Calculated properties

* hydroxylated α-cristobalite SiO2(101) (single silanols, 4.9 OH/nm²), band of the antisymmetric deformation of CH3 bonded to Si (6 modes per cell) at the reacting site before the step O-SiMe3* + SiCl4 → O-SiCl3* + SiMe3Cl (earlier: SiMe3(NMe2) binds at O-H and loses NMe2 as HNMe2), slab model with a cell area of 1.6 nm²: PBEsol (remark: such values missed their lab check in r2SCAN+rVV10) intensity-weighted average harmonic wavenumber 1388 1/cm
* H-terminated Si(110) (apart from the reaction site), band of the symmetric B-H stretch of BH2 bonded to Ge (one mode per cell) at the reacting site after the step BH3(g) → BH2* + H* (at two bonded surface atoms (bare Ge and bare Ge)), slab model with a cell area of 1.3 nm²: r2SCAN+rVV10 (remark: the product may have lower forms) harmonic wavenumber 2574 1/cm, anharmonic wavenumber estimated from a Morse potential 2475 1/cm, harmonic wavenumber after deuteration (H → D) 1861 1/cm
* zinc-blende indium monophosphide, magnesium replacing indium paired with antisite phosphorus on the indium sublattice, charge 0, C1 symmetry, local vibrational mode: the highest of 12 found about its light atoms: r2SCAN (remark: further local modes may be missing) harmonic wavenumber 375 1/cm, harmonic wavenumber for a supercell of 64 lattice sites with single-k-point sampling 371 1/cm
* clean Ru(0001), band of the O-C stretch of CH3 bonded to O (one mode per cell) at the reacting site before the step OMe* + H* → MeOH (earlier: MeOH dissociates at a bond to H), slab model with a cell area of 1.0 nm²: r2SCAN+rVV10 (remark: such values missed their lab check in r2SCAN+rVV10) harmonic wavenumber 1012 1/cm, harmonic wavenumber after deuteration (H → D) 996 1/cm
* bare InAs(110), band of the symmetric N-C stretch of CH3 bonded to N (one mode per cell) at the reacting site after the step SiMe3(NMe2) → SiMe3* + NMe2*, 1.6 nm² cell: PBEsol (remark: the product may have lower forms) harmonic wavenumber 955 1/cm
* theta-aluminum(III) oxide, hafnium replacing aluminum paired with the hydrogen interstitial, charge 0, Cs symmetry, local vibrational mode: the highest of 3: RPBE at r2SCAN's lattice harmonic wavenumber for a supercell of 100 lattice sites with single-k-point sampling 1703 1/cm
* NH2/NH-terminated β-Si3N4(0001) (6.0 NH2 nm⁻², 6.0 NH nm⁻²), gain peak (mostly the antisymmetric N-H stretch of weakly hydrogen-bonded NH2 bonded to Si) in the infrared difference spectrum (after less before, reacting groups only, field normal to the surface, 20 cm-1 line width) of the step N-H* + Ru(EtCp)(dmpd) → N-Ru(EtCp)* + Hdmpd (dmpd = 2,4-dimethylpentadienyl), slab model with a cell area of 1.5 nm²: r2SCAN+rVV10 (remark: such values missed their lab check in r2SCAN+rVV10; the product may have lower forms) harmonic wavenumber 3586 1/cm
* clean TiN(100) slab, band of the rock of CH3 bonded to Si (the highest in wavenumber of 3 such; 3 modes per cell) at the reacting site after the step SiMe3Cl → SiMe3* + Cl*, slab model with a cell area of 1.2 nm²: PBEsol (remark: such values missed their lab check in r2SCAN+rVV10; the product may have lower forms) intensity-weighted average harmonic wavenumber 817 1/cm
* (2×1) reconstruction of clean Ge(001), gain peak (mostly the Ge-H stretch of GeH bonded to B and two Ge) in the infrared difference spectrum (after less before, reacting groups only, field normal to the surface, 20 cm-1 line width) of the step BH3(g) → BH2* + H* (at the two atoms of one dimer (bare Ge and bare Ge)), slab model with a cell area of 2.6 nm²: r2SCAN+rVV10 (remark: other bonds also changed, which the equation doesn't show; the product may have lower forms) harmonic wavenumber 1993 1/cm
* wurtzite gallium mononitride (P63mc), germanium replacing gallium paired with the fluorine interstitial, charge 0, Cs symmetry, local vibrational mode: the highest of 8 found about its light atoms, mostly of atoms other than the defect's F: RPBE at r2SCAN's lattice (remark: further local modes may be missing) harmonic wavenumber 798 1/cm
* 2H-moly disulfide (P63/mmc), oxygen replacing sulfur paired with phosphorus replacing sulfur, 2H polytype, at the measured lattice, charge -1, C3v symmetry, local vibrational mode: the 2nd highest of 3, 2-fold degenerate: PBEsol (remark: may lie within the host's longitudinal optical band) harmonic wavenumber 482 1/cm
* HfZrO4 (hafnium zirconate) (Pc), carbon replacing oxygen paired with gallium replacing hafnium, polar orthorhombic phase, Hf and Zr in alternate (001) planes, charge +1, at a 4-fold site of O, C1 symmetry, local vibrational mode: the 2nd highest of 2, an asymmetric O-C-Zr stretch: PBEsol at r2SCAN's lattice (remark: its lab check passed, but had no case like this; may lie within the host's longitudinal optical band) harmonic wavenumber 807 1/cm
* orthorhombic HfO2 (hafnium(IV) oxide) (Pca21), carbon replacing oxygen paired with fluorine replacing oxygen, charge +1, at a 3-fold site of O, C1 symmetry, local vibrational mode: the only one, an asymmetric Hf-C-Hf stretch: RPBE at r2SCAN's lattice (remark: its lab check passed, but had no case like this; the structure may be metastable in r2SCAN; may lie within the host's longitudinal optical band) harmonic wavenumber for a supercell of 96 lattice sites with single-k-point sampling 828 1/cm
* rhombohedral lanthanum aluminium oxide (R-3c), hydrogen interstitial paired with the hydrogen interstitial, charge 0, Ci symmetry, local vibrational mode: the 5th highest of 5, mainly a rattling of the whole H2 molecule: r2SCAN harmonic wavenumber 826 1/cm
* monoclinic ZrO2 (P21/c), Hf on Zr's site next to Si on Zr's site, charge 0, C1 symmetry, local vibrational mode: the 3rd highest of 3: HSE06 at r2SCAN's lattice (remark: its lab check passed, but had no case like this; the structure may be metastable in r2SCAN; may lie within the host's longitudinal optical band) harmonic wavenumber 852 1/cm
* InGaZnO4 (amorphous, surface OH: 6.9 nm⁻²), band of the O-H stretch of weakly hydrogen-bonded OH bonded to Ga and In (one mode per cell) at the reacting site before the step O-H* + O-Si(SiCl3)Cl2* → (O)2Si(SiCl3)Cl* + HCl (earlier: Si2Cl6 binds at O-H and loses Cl as HCl; SiCl3 = trichlorosilyl), slab model with a cell area of 1.2 nm²: PBEsol (remark: such values missed their lab check in r2SCAN+rVV10; one small patch, and a learned potential made the glass) harmonic wavenumber 3535 1/cm